DFT results

We ran PBE on W2Mo3N5 [P-6m2] (+1.6% uniaxial strain along [0001]) and found that its uniaxial stress, positive in tension is 8.944 GPa.

When RuNiCuAl [P4mm, tetragonal] (-2% axial strain in the [001] direction) is calculated with PBEsol (remark: doubtful), the uniaxial stress, positive in tension is -2.619 GPa.

When Ge3Sn2SiN8 [Pm, monoclinic] (+3% [100] uniaxial strain, lateral dimensions fixed) is calculated with PBEsol, the uniaxial stress, positive in tension is 6.694 GPa.

When Cu4Cl3Br [P3m1, trigonal] (+1.2% axial strain in the [1-100] direction) is calculated with PBEsol (remark: doubtful), the uniaxial stress, positive in tension is 0.386 GPa.

We ran PBEsol on BaIn2 [P4/nmm, tetragonal] (-1.5% axial strain in the [110] direction) (remark: doubtful: the k-mesh, or the interpolation on it, may be too coarse) and found that its uniaxial stress, positive in tension is -0.302 GPa.

When PdPb4 [Ccce] (+0.5% uniaxial strain along [010]) is calculated with PBEsol, the uniaxial stress, positive in tension is 0.202 GPa.

When Cu4OS [P-43m, cubic] (+2% [111] uniaxial strain, lateral dimensions fixed) is calculated with PBE (remark: doubtful), the uniaxial stress, positive in tension is 1.555 GPa.

We ran PBEsol on RuCuAl4 [P2_1/m, monoclinic] (+3% axial strain in the [001] direction) (remark: doubtful) and found that its uniaxial stress, positive in tension is 4.488 GPa.

We ran PBE on Sr2CuO3 [Immm, orthorhombic] (-1.5% axial strain in the [010] direction) (remark: doubtful) and found that its uniaxial stress, positive in tension is -2.369 GPa.

We ran PBEsol on CoNi6Cu [P4/mmm] (-1.6% uniaxial strain along [001]) (remark: doubtful) and found that its uniaxial stress, positive in tension is -2.822 GPa.

We ran PBE on CsK3Hg4Sb4 [P2/m, monoclinic] (+4.5% [100] uniaxial strain, lateral dimensions fixed) and found that its uniaxial stress, positive in tension is 2.200 GPa.

We ran PBE on Ba4SbNbS8 [C2/m, monoclinic] (+2.4% axial strain in the [010] direction) and found that its uniaxial stress, positive in tension is 1.650 GPa.